DFT (PBEsol) predicts that the (001) monoclinic CoFe surface in P2/c (3.4 Å thick film) has a mean distance to the nearest neighbour of 2.266 Å, a distance between the film's outermost nuclei of 2.256 Å and a shortest distance between two atoms of 2.199 Å. DFT (LDA) gives the (110) surface plane of tetragonal niobium monophosphide (NbP) in I4<sub>1</sub>md (3.5 Å thick film) a mean distance to the nearest neighbour of 2.425 Å, a distance between the film's outermost nuclei of 2.744 Å and a shortest distance between two atoms of 2.405 Å. DFT (PBEsol) gives the (10-11) epsilon-titanium(II) oxide surface (9.5 Å thick film) a mean distance to the nearest neighbour of 1.964 Å, a distance between the film's outermost nuclei of 8.768 Å and a shortest distance between two atoms of 1.894 Å. DFT (LDA) gives the (100) tetragonal PtCuAl<sub>4</sub> surface in I422 (9.1 Å thick film) a mean distance to the nearest neighbour of 2.473 Å, a distance between the film's outermost nuclei of 7.519 Å and a shortest distance between two atoms of 2.446 Å. DFT (r2SCAN) gives the (11-20) rhombohedral V<sub>2</sub>CSi surface in R-3m (7.2 Å thick film) a mean distance to the nearest neighbour of 2.106 Å, a distance between the film's outermost nuclei of 5.963 Å and a shortest distance between two atoms of 1.936 Å. DFT (PBE) gives the (10-10) trigonal CoNiAs<sub>2</sub> surface in P-3m1 (9.4 Å thick film) a mean distance to the nearest neighbour of 2.349 Å, a distance between the film's outermost nuclei of 8.071 Å and a shortest distance between two atoms of 2.294 Å. DFT (PBE) gives the (010) orthorhombic CdHgZnTe<sub>3</sub> surface in Imm2 (6.9 Å thick film) a mean distance to the nearest neighbour of 2.740 Å, a distance between the film's outermost nuclei of 5.025 Å and a shortest distance between two atoms of 2.634 Å. PBE+D3(BJ) gives a two-dimensional crystal of 3R-MoSSe (3 ML) a mean distance to the nearest neighbour of 2.446 Å, a height between the outermost atoms of 15.58 Å and a mean spacing of the layers of 6.168 Å. DFT (PBE) predicts that the (0001) ilmenite-type lithium metatantalate surface in R-3 (14.5 Å thick film) has a mean distance to the nearest neighbour of 1.953 Å, a distance between the film's outermost nuclei of 12.68 Å and a shortest distance between two atoms of 1.914 Å. DFT (PBEsol) gives a (001) film of AuNiSn (about 12 Å thick, with In for the outermost Sn) a mean distance to the nearest neighbour of 2.654 Å, a height between the outermost atoms of 9.819 Å and a distance from a replaced site to the nearest atom of the rest of the film of 2.698 Å. DFT (LDA) gives the (100) tetragonal MnGaSn surface in P4/nmm (10.1 Å thick film) a mean distance to the nearest neighbour of 2.509 Å, a distance between the film's outermost nuclei of 8.574 Å and a shortest distance between two atoms of 2.409 Å. PBE+D3(BJ) predicts that a two-dimensional crystal of rhombohedral Pt<sub>2</sub>STe in R3m (2 ML) has a mean distance to the nearest neighbour of 2.467 Å, a height between the outermost atoms of 10.38 Å and a mean spacing of the layers of 6.433 Å. DFT (PBEsol) gives the (010) surface of Mn2GaB in Pmn21 (19.4 Å film) a mean distance to the nearest neighbour of 2.106 Å, a distance between the film's outermost nuclei of 17.35 Å and a shortest distance between two atoms of 1.994 Å. DFT (PBEsol) predicts that the (11-20) rhombohedral BeZn<sub>3</sub>S<sub>3</sub>Se surface in R3m (5.6 Å thick film) has a mean distance to the nearest neighbour of 2.202 Å, a distance between the film's outermost nuclei of 4.418 Å and a shortest distance between two atoms of 2.015 Å. DFT (PBEsol) gives the (11-20) surface plane of trigonal lanthanum yttriate (LaYO<sub>3</sub>) in P3m1 (7.6 Å thick film) a mean distance to the nearest neighbour of 2.206 Å, a distance between the film's outermost nuclei of 5.918 Å and a shortest distance between two atoms of 2.128 Å. DFT (PBEsol) predicts that a film with its surfaces parallel to the (100) planes of manganese aluminum germanide (MnAlGe) (~8 Å thick, outermost Mn replaced by Fe) has a mean distance to the nearest neighbour of 2.449 Å, a height between the outermost atoms of 6.134 Å and a distance from a replaced site to the nearest atom of the rest of the film of 2.377 Å. DFT (PBEsol) predicts that the (110) surface of InAlGaAs3 in C2221 (11.0 Å film) has a mean distance to the nearest neighbour of 2.532 Å, a distance between the film's outermost nuclei of 9.938 Å and a shortest distance between two atoms of 2.447 Å. DFT (PBEsol) gives the (001) surface of Mg2MnB6 in C2/m (12.3 Å film) a mean distance to the nearest neighbour of 1.900 Å, a distance between the film's outermost nuclei of 10.45 Å and a shortest distance between two atoms of 1.617 Å. DFT (PBE) gives the (001) surface of rock-salt LaSb in Fm-3m (16.4 Å film) a mean distance to the nearest neighbour of 3.236 Å, a distance between the film's outermost nuclei of 13.18 Å and a shortest distance between two atoms of 3.181 Å. PBE+D3(BJ) gives a sheet of NbO2 in P63/mmc (1 layer) a mean distance to the nearest neighbour of 2.078 Å, a height between the outermost atoms of 2.357 Å and a lattice constant a of 2.965 Å. DFT (PBEsol) predicts that the (100) tetragonal PdAu<sub>3</sub> surface in I4/mmm (6.1 Å thick film) has a mean distance to the nearest neighbour of 2.809 Å, a distance between the film's outermost nuclei of 4.053 Å and a shortest distance between two atoms of 2.780 Å. DFT (PBEsol) predicts that the (0001) trigonal VGaSb surface in P3<sub>1</sub>12 (9.3 Å thick film) has a mean distance to the nearest neighbour of 2.649 Å, a distance between the film's outermost nuclei of 7.589 Å and a shortest distance between two atoms of 2.547 Å. DFT (PBE) predicts that the (11-20) surface of Ga2AlAs2Sb in P3m1 (8.3 Å film) has a mean distance to the nearest neighbour of 2.510 Å, a distance between the film's outermost nuclei of 7.271 Å and a shortest distance between two atoms of 2.469 Å. DFT (PBE) gives the (001) rock-salt zirconium(IV) carbide surface (9.4 Å thick film) a mean distance to the nearest neighbour of 2.303 Å, a distance between the film's outermost nuclei of 7.045 Å and a shortest distance between two atoms of 2.256 Å. DFT (PBEsol) gives the (010) FeB-type YNi surface in Pnma (4.1 Å thick film) a mean distance to the nearest neighbour of 2.454 Å, a distance between the film's outermost nuclei of 2.079 Å and a shortest distance between two atoms of 2.287 Å. DFT (PBEsol) gives the (110) ordered chalcopyrite zinc tin diphosphide surface (8.0 Å thick film) a mean distance to the nearest neighbour of 2.376 Å, a distance between the film's outermost nuclei of 6.454 Å and a shortest distance between two atoms of 2.310 Å. PBE+D3(BJ) gives a sheet of TiS2 in P-3m1 (2 layers) a mean distance to the nearest neighbour of 2.411 Å, a height between the outermost atoms of 8.460 Å and a mean spacing of the layers of 5.589 Å. DFT (r2SCAN) gives the (010) orthorhombic Ba<sub>3</sub>P<sub>4</sub> surface in Fdd2 (13.8 Å thick film) a mean distance to the nearest neighbour of 2.649 Å, a distance between the film's outermost nuclei of 12.12 Å and a shortest distance between two atoms of 2.220 Å. DFT (PBEsol) predicts that the (10-10) surface of NiAs-type MoN in P63/mmc (10.0 Å film) has a mean distance to the nearest neighbour of 2.112 Å, a distance between the film's outermost nuclei of 8.797 Å and a shortest distance between two atoms of 2.089 Å. DFT (PBEsol) predicts that the (100) surface of Sc3In2N5 in C2/m (18.4 Å film) has a mean distance to the nearest neighbour of 2.191 Å, a distance between the film's outermost nuclei of 17.27 Å and a shortest distance between two atoms of 1.996 Å. DFT (PBE) gives the (010) monoclinic Zr<sub>2</sub>NiP surface in P2<sub>1</sub>/m (3.6 Å thick film) a mean distance to the nearest neighbour of 2.428 Å, a distance between the film's outermost nuclei of 1.762 Å and a shortest distance between two atoms of 2.357 Å. DFT (r2SCAN) predicts that the (001) surface of rock-salt CaSe in Fm-3m (5.9 Å film) has a mean distance to the nearest neighbour of 2.924 Å, a distance between the film's outermost nuclei of 3.111 Å and a shortest distance between two atoms of 2.924 Å.